First-principles data

When CuHfMo (space group P4/nmm) is calculated with r²SCAN, the average interband dielectric loss factor ε″ over the 800–2500 nm band is 23.

We ran r²SCAN on La3Pt2Sn4 (space group C2/m) and found that its average interband dielectric loss factor ε″ over the 800–2500 nm band is 28.

When SeSn3Zr5 (space group P6_3/mcm) is calculated with r²SCAN, the average interband dielectric loss factor ε″ over the 800–2500 nm band is 35.

When Mg5Sb4 (space group Cmce) is calculated with r²SCAN, the average interband dielectric loss factor ε″ over the 800–2500 nm band is 13.

When Au2Mg2Pd (space group C2/m) is calculated with r²SCAN, the average interband dielectric loss factor ε″ over the 800–2500 nm band is 46.

When Ga2GePdSr (space group Imm2) is calculated with r²SCAN, the average interband dielectric loss factor ε″ over the 800–2500 nm band is 19.

When YbCr2Si2 (space group I4/mmm) is calculated with r²SCAN, the average interband dielectric loss factor ε″ over the 800–2500 nm band is 21.

We ran r²SCAN on Au6Mg2Pd (space group C2/m) and found that its average interband dielectric loss factor ε″ over the 800–2500 nm band is 43.

When Au2RhZn2 (space group Cmmm) is calculated with r²SCAN, the average interband dielectric loss factor ε″ over the 800–2500 nm band is 35.

When SrRuAl4 (space group Pmma) is calculated with r²SCAN, the average interband dielectric loss factor ε″ over the 800–2500 nm band is 18.

We ran r²SCAN on Ba2Sr3InAl5 (space group P-6m2) and found that its average interband dielectric loss factor ε″ over the 800–2500 nm band is 27.

When Al2CGe2Y2 (space group I4/mmm) is calculated with r²SCAN, the average interband dielectric loss factor ε″ over the 800–2500 nm band is 22.

When CoMn3 (space group P4/mmm) is calculated with r²SCAN, the average interband dielectric loss factor ε″ over the 800–2500 nm band is 23.

When AlIrMnPt (space group I-4m2) is calculated with r²SCAN, the average interband dielectric loss factor ε″ over the 800–2500 nm band is 31.

When CaLa2N (space group P-3m1) is calculated with r²SCAN+rVV10, the average interband dielectric loss factor ε″ over the 800–2500 nm band is 32.

When BaMg2IrGe (space group P4/mmm) is calculated with r²SCAN, the average interband dielectric loss factor ε″ over the 800–2500 nm band is 9.0.

We ran r²SCAN on NbPd2Pt5 (space group I4/mmm) and found that its average interband dielectric loss factor ε″ over the 800–2500 nm band is 73.

We ran r²SCAN on GaSc2Si (space group P2_1/m) and found that its average interband dielectric loss factor ε″ over the 800–2500 nm band is 21.

When Al4Ge2W3 (space group C2) is calculated with r²SCAN, the average interband dielectric loss factor ε″ over the 800–2500 nm band is 18.

We ran r²SCAN on ErIrSi (space group Pnma) and found that its average interband dielectric loss factor ε″ over the 800–2500 nm band is 22.

When In4Pd5Pt4 (space group I4/m) is calculated with r²SCAN, the average interband dielectric loss factor ε″ over the 800–2500 nm band is 38.

We ran r²SCAN on Cu4AuZn (space group P21/m) and found that its average interband dielectric loss factor ε″ over the 800–2500 nm band is 22.

When Zr5Ge3N (space group P63/mcm) is calculated with r²SCAN, the average interband dielectric loss factor ε″ over the 800–2500 nm band is 25.

We ran r²SCAN on AgAu2MgZn (space group P2_1/m) and found that its average interband dielectric loss factor ε″ over the 800–2500 nm band is 50.

We ran r²SCAN on AgFe2Pt3 (space group P4/mmm) and found that its average interband dielectric loss factor ε″ over the 800–2500 nm band is 26.

When Au9Zr (space group C2/m) is calculated with r²SCAN, the average interband dielectric loss factor ε″ over the 800–2500 nm band is 44.

We ran r²SCAN on Au3Pd2Ti (space group P2_1/m) and found that its average interband dielectric loss factor ε″ over the 800–2500 nm band is 42.

When Y3ZrAl8 (space group P3m1) is calculated with r²SCAN, the average interband dielectric loss factor ε″ over the 800–2500 nm band is 37.

When RhSiZr (space group P2_1/m) is calculated with r²SCAN, the average interband dielectric loss factor ε″ over the 800–2500 nm band is 27.

We ran r²SCAN on NScZr (space group P3m1) and found that its average interband dielectric loss factor ε″ over the 800–2500 nm band is 22.

We ran r²SCAN on MgSn2Y (space group I-42m) and found that its average interband dielectric loss factor ε″ over the 800–2500 nm band is 37.

When Nb3Sc2Si3 (space group Amm2) is calculated with r²SCAN, the average interband dielectric loss factor ε″ over the 800–2500 nm band is 35.